With DFT (LDA), we obtain for the Re_Zn defect in stannite CZGS (1 in every 5 substituted) (remark: doubtful: it includes the strain energy of another functional's geometry) a substitution energy E_sub of 3.40 eV.

Calculations on the Lu_Nb defect in L10 NbIr (1 in every 16 substituted) with DFT-PBEsol (remark: doubtful) yield a substitution energy E_sub of 0.28 eV.

With DFT-HSE06, we obtain for Nb substituting for Zr (next to 4 Hf, 4 Zn and 4 Zr) in HfZr4Zn3 [P4/mmm] (1 in 16) (remark: doubtful: it includes the strain energy of another functional's geometry) a substitution energy E_sub of 0.63 eV.

With DFT-PBEsol, we obtain for the P_Se defect (site 2 of 3) in Ba2GeSe4 [P21/m, no. 11] (1 in every 16 substituted) a substitution energy E_sub of 2.23 eV.

Calculations on the C_P defect in Ca2Cu4Si3P [P4mm, no. 99] (1 in every 4 substituted) with MACE-MPA-0 (machine-learned potential) yield a substitution energy E_sub of 3.17 eV.

With r2SCAN+D3(BJ), we obtain for the Si_Sn defect in chalcopyrite-type zinc tin antimonide (1 in every 8 substituted) a substitution energy E_sub of 0.46 eV.

With r2SCAN+rVV10, we obtain for the Nb_Ta defect in strontium scandium tantalum oxide Sr2ScTaO6 [C2/m, no. 12] (1 in every 4 substituted) a substitution energy E_sub of 0.78 eV.

Calculations on Bi substituting for Pb (8-fold site) in Th5Pb4 [P63/mcm] (1 in 16) with DFT-HSE06 yield a substitution energy E_sub of -0.64 eV.

With r2SCAN+D4, we obtain for the S_C defect (site 2 of 5) in 15R-silicon carbide [R3m, no. 160] (1 in every 35 substituted) a substitution energy E_sub of 4.11 eV.

With SCAN, we obtain for the Se_O defect (site 2 of 3) in Te4O9 [R-3, no. 148] (1 in every 18 substituted) (remark: doubtful: it includes the strain energy of another functional's geometry) a substitution energy E_sub of 3.26 eV.

Calculations on In substituting for Mg in MgLa2Ir3Ge4 [P-4m2] (1 in 4) with PET-OMat-S (machine-learned potential) yield a substitution energy E_sub of 0.53 eV.

Calculations on the As_Sb defect in In2Ga2P3Sb [Pm, no. 6] (1 in every 4 substituted) with DFT-HSE06 (remark: doubtful: it includes the strain energy of another functional's geometry) yield a substitution energy E_sub of -1.00 eV.

With r2SCAN+rVV10, we obtain for the As_Ge defect (site 2 of 2) in SnGe2Si5 [Pmm2, no. 25] (1 in every 8 substituted) (remark: doubtful) a substitution energy E_sub of 0.50 eV.

With vdW-DF-C09, we obtain for the Ag_Mg defect in intermetallic Sr4Mg3 [Cmmm, no. 65] (1 in every 12 substituted) (remark: doubtful: it includes the strain energy of another functional's geometry) a substitution energy E_sub of 0.16 eV.

Calculations on La substituting for Sc (next to 6 C) in ScAl2CNO [R-3m] (1 in 6) with DFT-r2SCAN (remark: doubtful) yield a substitution energy E_sub of 3.57 eV.

Calculations on the Mg_In defect in intermetallic Au3InBi2 [C2/m, no. 12] (1 in every 6 substituted) with vdW-DF3-opt2 (remark: doubtful: it includes the strain energy of another functional's geometry) yield a substitution energy E_sub of -0.45 eV.